Simulation summary

* (0001) plane of low quartz (α-SiO2) with a silanol number of 9.7 OH/nm² (all geminal), ordered monolayer of the silanetriol C11H26O4Si (O-H* + R-Si(OH)3 → O-Si(OH)2R* + H2O, R = 11-hydroxyundecyl), coverage 4.87 molecules nm⁻², 1 per surface cell: rev-vdW-DF2 (remark: this kind of calculation missed its lab check; such tilts were far too large; the silanes aren't cross-linked; includes a rearrangement of the surface) tilt angle of the tails relative to the surface normal 37 degrees
* non-defect Zn-O bond near the interface of a-InGaZn4O7 covered by a-HfO2, 0.2 Å into the amorphous HfO2 from interface 1, total charge 0, reaction: Zn-O + H2 → Zn-H + H-O: r2SCAN + harmonic transition-state theory (remark: one path at one site in one model; an end point may not be fully relaxed; the reactants have a lower arrangement; only H's modes are counted; no tunnelling; not checked against measurements) forward H/D kinetic isotope effect at 125 °C 2.5, forward H/D kinetic isotope effect at 400 °C 2.1
* WF5 + HF abstraction channel of the gas-phase H + WF6 reaction: PBE0-D3(BJ)//ωB97X-D3(BJ) (remark: the same calculation in ωB97M-V missed its lab check on transition metals' reaction enthalpies; strong spin-orbit coupling is left out) ΔHr(T = 298 K) -59.7 kJ/mol
* CH3CH2CH2CH3_ads → CH3CH2CH2CH2_ads + H_ads on aluminum-terminated theta-phase CuAl2(001): rev-vdW-DF2 C-H bond length in the transition state (breaking bond) 1.50 Å, transition-state imaginary-mode wavenumber with immobile slab atoms, sign dropped 1333 1/cm, net Bader charge on the adsorbate in the activated complex -0.90 e, ZPE correction to the forward barrier -0.17 eV
* hydroxylated α-Al2O3(0001), with 15.3 bridging OH per nm², surface O atom (bonded to H and Al, and to Ta of the adsorbate; donating 2 H bonds to O; 0.4 Å above the adsorbate-free surface's top heavy atom) beside intact adsorbed TaF5, coverage 0.73 per nm²: PBEsol ΔSCF on r2SCAN+rVV10 geometries (remark: its lab check passed, but had no case like this; a bond of the surface opens) EB(O 1s) (adsorbate-free surface E_vac = 0, calibrated to one experimental line) 536.43 eV, ΔBE(O 1s) vs. the substrate peak 2.08 eV
* cubic diindium trioxide, Pd-on-In substitution (Pd_In), S6 site of the In sublattice, net charge +1, 1x10^20 defects per cm^3, ignoring scattering by free electrons and holes: HSE06 (partly with r2SCAN force constants) + T-matrix and Boltzmann transport (remark: the same calculation in r2SCAN missed its lab check on dopants that give free carriers; the defect's scattering is probably a little low) loss of lattice thermal conductivity (LTC) at room temperature 4.7 %, defect contribution to the thermal resistivity at room temperature 3.8 m K/kW
* Al5Mo in R-3c, no. 167, Cl replacing Al, Wyckoff position 12c (Al): RPBE + defect scattering theory (remark: not checked against measurements) average residual resistivity per at.% over crystal directions, dilute limit 40.5 μΩ cm per at.%
* gas-phase reaction ZrCl2(OiPr)2 → ZrCl2(OiPr) + OiPr: a collision-limit estimate on r2SCAN-D4//PBE0-D3(BJ) (remark: not checked against measurements) log10 of the upper-bound first-order rate constant (s⁻¹) in the high-pressure limit at 200 °C -31.7, log10 of the upper-bound first-order rate constant (s⁻¹) in the high-pressure limit at 300 °C -22.6, log10 of the upper-bound first-order rate constant (s⁻¹) in the high-pressure limit at 400 °C -16.2
* Si(100)-(2×1), with one H on each dimer atom, then modified (H replaced by F: 6.8 per nm²), recoil ejection of F from the surface, kick along the outward normal to the F atom, which has 1 F-Si bond to the surface and is outermost, 1.18 nm² cell at 0 K: DFT (r2SCAN) (remark: Bader's method divides the host's own bonds unreliably) mean Bader charge on the bonded Si neighbors before the kick 0.82 e
* reaction RuOF4(g) + 1/2 CH3CH(CH3)OH(g) → Ru(s) + 3/2 CF2O(g) + 3/2 H2(g) + HF(g): CCSD(T) with measured sublimation enthalpies ΔrH(298 K) -3.41 eV
* amorphous phase of In-Ga-Zn-O with 1:1:4 cation stoichiometry, Ga atom (neighbours O at 1.81, 1.83 and 1.85 Å; nearest metal Zn at 2.80 Å; 1.88 Å from the defect) with the most spin in its sphere at an O vacancy (charge +1; the missing O was bonded to 1 Ga and 2 Zn; nearest metals Zn at 1.8 Å, Ga at 1.9 Å, Zn at 2.3 Å, Zn at 3.5 Å and Zn at 3.6 Å): LAK on r2SCAN geometries (remark: not checked against measurements; a learned potential made the glass; the isotropic part lacks core polarization; this form is never the stable one in HSE06) ⁶⁹Ga isotropic HFC constant 970 MHz, principal hyperfine parameter Aii(⁶⁹Ga), smallest by absolute value 909 MHz, ⁶⁹Ga hyperfine coupling Ayy (intermediate-magnitude principal value) 911 MHz, ⁶⁹Ga HFC tensor principal value of greatest magnitude 1091 MHz
* amorphous Ga2O3, O atom (bonded to 3 Ga; 3.17 Å from the defect) at an O vacancy holding one H (charge +1; as H on metal; the missing O was bonded to 3 Ga; nearest metals Ga at 1.7 Å, Ga at 2.0 Å, Ga at 2.0 Å, Ga at 2.9 Å and Ga at 3.1 Å): DFT (r2SCAN) (remark: not checked against measurements; a learned potential made the glass; without the cell's charged background, about 0.2 eV higher per unit of positive charge; with the core hole its sign may differ) O 1s XPS binding energy shift (initial-state approximation) referenced to the mean of all O sites in the defect-free film 0.14 eV, initial-state O 1s core-level shift (CLS) from the same atom's binding energy in the pristine structure 0.01 eV
* adsorbate-free Rh(111), surface Rh atom (bonded to 9 Rh, and to N and Si of the adsorbate; 0.1 Å above the adsorbate-free surface's top heavy atom) beside reacted SiH(NMe2)3 (split into C6H18N3Si (on Rh) and H (on Rh)), surface coverage 1.01 nm⁻²: r2SCAN on r2SCAN+rVV10 geometries (remark: other products may be lower) Bader charge on Rh in the ground state 0.06 e, atoms-in-molecules (AIM) charge on Rh with the core vacancy present and its charge counted -0.05 e
* amorphous In-Ga oxide (In:Ga = 1:1), O atom (bonded to 2 In and 1 Ga at 1.84 to 2.14 Å) (the lower in coupling of 2 such), defect-free, quenched sample 2: DFT (r2SCAN) (remark: such values missed their lab check; a learned potential made the glass; the sign means little, as η is near 1) ¹⁷O quadrupole coupling constant (C_Q) -4.58 MHz, η (EFG) 0.93
* Ge_Ga in free-standing monolayer GaTe: r2SCAN+rVV10 (remark: a lower bound, as the guest's own compounds aren't counted; not checked against measurements) neutral defect formation energy (Ga-rich, Ge from diamond-structure Ge) 1.59 eV, neutral defect formation energy (Te-rich, Ge from diamond-structure Ge) 0.88 eV
* the aqueous equilibrium [Fe(H2O)6]³⁺ + C2H6O7P2²⁻ ⇌ [Fe(C2H7O7P2)(OH)(H2O)4]⁺ + H2O, ligand, in any protonation state: 1-hydroxyethane-1,1-diphosphonate: LC-ωPBE-D3(BJ)/SMD//B3LYP-D4 with no outer waters (remark: the same calculation in ωB97M-V/SMD missed its lab check; the method's mean absolute error on like measurements is 8.8 log units) log10 of the complex formation constant at 25 °C 24.7
* tungsten silicide in #139, interstitial Co atom (Co_i): PBEsol on r2SCAN geometries (remark: not checked against measurements; may not be converged with the cell's size; the lone guest isn't fully relaxed) impurity formation energy of Co with μ_Co = E_bulk(Co) 1.94 eV
* AlN(10-10), with one NH2 on each top Al and one H on each top N, band of the bend of NH bonded to Al and Mo (mixed with the antisymmetric Mo-O stretch of O bonded to Mo; one mode per cell) at the reacting site after the step N-H* + MoO2Cl2 → N-MoO2Cl* + HCl, 0.9 nm² cell: DFT-PBEsol (remark: not checked against measurements; the product may have lower forms) infrared band strength per cell for out-of-plane polarisation 90 km/mol
* bare C54-TiSi2(001), MoCl5 adsorbed on a full inhibitor layer of butanethiol (bound by BuSH → C4H9S* + H*; 5.1 per nm²), 1.57 nm² cell: rev-vdW-DF2//r2SCAN+rVV10 (remark: not checked against measurements; the adsorbed precursor is ionized, so this holds only at about one per cell; the slab has a lower form) E_ads of the molecule (negative = bound) -1.28 eV
* gas-phase dissociation SH(NMe2) → SH + NMe2: r2SCAN-D4//ωB97X-D3(BJ) (remark: not checked against measurements) D_0 2.26 eV
* the reaction AlBr* → Al* + Br* on Al/Sc-terminated Al3Sc(111): harmonic transition-state theory on optB88-vdW//rev-vdW-DF2 (remark: the same calculation in rev-vdW-DF2 missed its lab check on barriers) log10(k1/s⁻¹), forward step, T = 200 °C 11.4, log10(k1/s⁻¹), forward step, T = 300 °C 11.6, log10(k1/s⁻¹), forward step, T = 400 °C 11.7, log10 of the reverse rate coefficient in s⁻¹ per surface site at 300 °C, for unit coverages of the reacting species 10.1, common logarithm of the reaction probability per molecule striking the surface from the gas at 300 °C 0.0
* bare (111) surface of Cu2O, ordered monolayer of the thiol C6H5F9S (R-SH → RS* + H*, R = 1H,1H,2H,2H-perfluorohexyl, H* on a surface anion), coverage 2.15 molecules nm⁻², 2 per surface cell: rev-vdW-DF2 (remark: a non-stoichiometric surface may be more stable; includes a rearrangement of the surface) tail gauche bond count 0 per cell, average number of bonds formed with the substrate 2 per molecule, mean molecule–substrate sulfur–copper bond distance 2.17 Å
* gaseous CoS2, name: cobalt disulfide: PBE0-D3(BJ)//ωB97X-D3(BJ) (remark: the doublet is spin-contaminated, so the true gap may differ much; a ground state's spin is unsure) electronic energy of the S = 1/2 state with respect to the S = 5/2 state 0.13 eV
* zincblende SiGe, missing Ge atom next to an interstitial F atom (v_Ge–F_i), alloy with ordered site occupancy, spin-only moment 2 μ_B at charge state -1, 1 μ_B at charge state -2: DFT (r2SCAN) (remark: the spin is unsure; one charge would lose its carrier to a band; this method missed its lab check) ε(−2/−1) − Ev 0.81 eV, Ec − ε(−2/−1) -0.04 eV